Simulation summary

Task: estimate the harmonic transition-state theory on rev-vdW-DF2 result for (CH$_3$)$_3$CNH$_2$(ads) → (CH$_3$)$_3$CNH(ads) + H(ads) on the Mo(321) surface (remark: this method missed its lab check on barriers).
Answer: log10 of the rate constant of the forward reaction in s⁻¹ at 200 °C 7.5, log10 of the rate constant of the forward reaction in s⁻¹ at 300 °C 8.5, log10 of the rate constant of the forward reaction in s⁻¹ at 400 °C 9.3, log10 k$_b$ (s⁻¹ per site, unit coverages) at 300 °C -3.5 and log10 of the reactive sticking coefficient at 300 °C 0.0

Task: estimate the harmonic transition-state theory on r2SCAN+rVV10//rev-vdW-DF2 result for isomerization of the cyclic adsorbate cyclo[CCHCHCHCHCH]* to ring-opened CHCHCHCCHCH* on Ru(10-11) (remark: the same calculation in rev-vdW-DF2 missed its lab check on barriers).
Answer: log10 of the rate constant of the forward reaction in s⁻¹ at 200 °C 2.1, log10 of the rate constant of the forward reaction in s⁻¹ at 300 °C 4.1, log10 of the rate constant of the forward reaction in s⁻¹ at 400 °C 5.4 and log10 of the reverse rate constant in s⁻¹ at 300 °C 1.9